Computed values

Calculations on Tl2PdCl4 (P4/mmm) (gap: HSE06, wavelength: 1550, thickness: 500) with an independent-particle absorption spectrum with spin-orbit coupling (PBE, with HSE06's shift) yield a calculated energy of the absorption threshold above the fundamental gap, including spin–orbit interaction of 1.92 eV, a polarization-dependent absorption edge shift including spin-orbit effects of 0.37 eV, an absorption coefficient α at λ = 1550 nm (SOC included) of 0.00 per μm, a maximum theoretical photovoltaic efficiency of a 500 nm thick absorber layer including spin-orbit coupling of 1.4 %, a SOC-included refractive index at a wavelength of 1550 nm of 2.07 and a Δn (1550 nm, with SOC) of 0.138.
Calculations on GaTeI (R3m) with r2SCAN yield a crystal density of 4.93 g/cm3, a decomposition energy ΔEd (compound minus competing phases) of 21 meV per atom and an E_coh per atom of 2.62 eV/atom. Experiment gives GaTeI (phase not stated) a density of 4.75 g/cm³.
Calculations on CrN (F-43m) with r2SCAN yield a formation energy per atom of -0.7 eV/atom. In experiments on CrN (Fm-3m), the formation enthalpy is -29.8 kcal/mol, or -0.646 eV/atom (298 K).
Calculations on PbLaO2(NO3) (Cm) with HSE06 yield a calculated electronic band gap of 3.3 eV.
Calculations on PdAl2S4 (P42/mcm) with r²SCAN+rVV10 yield a crystal density of 3.25 g/cm3 and an E_coh per atom of 4.42 eV/atom.
Calculations on BiXeF9 (P-1) with r²SCAN+D4 yield a crystal density of 4.94 g/cm3.
Calculations on Ca2Fe2O5 (Pnma) with r²SCAN+U yield a crystal density of 4.03 g/cm3 and a decomposition energy ΔEd (compound minus competing phases) of -15 meV per atom. As measured, it has a density of 4 g/cm³.
With r²SCAN+rVV10, we obtain for MnFe3Se4 (I-42m) a volume per atom of 23 Å^3/atom.
With the filling of voids (a learned potential's choice of filling), we obtain for Li4PrZnSb3 (R3m) (element: Li) an incorporated Li content x (atoms/f.u.) of 1.
With r2SCAN, we obtain for Cs2BeCoO4 (F-43m) a crystal density of 5.21 g/cm3, a decomposition energy ΔEd (compound minus competing phases) of 95 meV per atom and an E_coh per atom of 4.41 eV/atom.
Calculations on OsPS (P2_1/c) with r2SCAN yield a bulk modulus B of 206 GPa.
With r²SCAN+rVV10, we obtain for C3N3Cl3 (C2/c) a crystal density of 2.05 g/cm3, a decomposition energy ΔEd (compound minus competing phases) of 103 meV per atom and an E_coh per atom of 4.65 eV/atom.
Calculations on manganese sesquioxide (Ibca) with HSE06 yield an Eg (HSE06) of 1.32 eV. In experiments on Mn2O3 (ζ, perovskite, P-1), the band gap is 0.45 eV (direct).
Calculations on Mg2ZrTiO6 (R3) with r²SCANh yield a net magnetic moment μ of 0.0 μB/atom.
Calculations on U2NiC2 (I4/mmm) (treated as non-magnetic) with r2SCAN yield a formation energy per atom of -0.2 eV/atom.
With r²SCAN+U, we obtain for Rb2FeTiO4 (I-4) a maximum magnetic moment on an individual atom of 3.33 Bohr magnetons, a saturation magnetic polarisation Js of 0.00 T and an energy by which FM order is favored over the best competing order of -3.4 meV per magnetic atom.
With HSE06, we obtain for NaHg3O3I (R-3) a calculated electronic band gap of 2.4 eV.
Calculations on CeIrSi (Pnma) (temperature: 1200) with PET-OMat yield an average coefficient of linear thermal expansion between 300 K and 1200 K from MD simulations using a universal machine-learning potential of 22.9 ppm/°C.
With PBE, we obtain for Li2CdSiO4 (Pmn2_1) a formation energy per atom of -2.2 eV/atom.
With PBE, we obtain for Mg4Sb2Te (Fd-3m) a volume per atom of 32 Å^3/atom.
With a learned potential, which relaxed it where DFT didn't, we obtain for Li3OsO4 (Fdd2) a MLFF-relaxed volume of 8.51 Å^3/atom, a ΔEf (MLIP-only relaxation) of -1.720 eV/atom and an energy above hull (E_hull) from relaxation with only a machine learning interatomic potential of 63 meV per atom.
Calculations on CoAlO3 (R3c) with r2SCAN yield a net magnetic moment μ of 0.0 μB/atom.
Calculations on CrTeBr (Pmmn) with r²SCAN+rVV10 yield a formation energy per atom of -0.7 eV/atom.
Calculations on KSrSbF6 (P3) with r2SCAN yield a volume per atom of 15 Å^3/atom.
With r2SCAN, we obtain for NaInSn2 (C222_1) a volume per atom of 30 Å^3/atom.
Calculations on Lu2TaOs5Si2 (P4/mbm) with PBE yield a formation energy per atom of -0.5 eV/atom.
Calculations on Li3Ga4 (P-4m2) with r2SCAN yield a bulk modulus B of 51 GPa.
With r2SCAN, we obtain for RuOs2B2 (I4/mmm) a net magnetic moment μ of 0.0 μB/atom.
With PBE, we obtain for Y2Rh6B (Fm-3m) a formation energy per atom of -0.7 eV/atom.
With r²SCAN+U, we obtain for KCeTiO4 (P4/nmm) a formation energy per atom of -3.3 eV/atom.
Calculations on Cs7LiSi8 (Pa-3) with r2SCAN yield a net magnetic moment μ of 0.0 μB/atom.
Calculations on Ag3Cu3Mn2O10 (P-1) with r²SCAN+U yield a net magnetic moment μ of 0.0 μB/atom.